Calculated properties

r2SCAN meta-GGA gives rhombohedral SrCuF₆ (10-11) (R-3m) (terminated by half a layer of F, with Sr beneath and, on the other side, terminated by half a layer of F, with F beneath) (remark: The work function lies outside the usual range, so it may be wrong) a mean surface energy of 0.66 J/m² and a mean tensile surface stress averaged over directions of 0.0 N/m.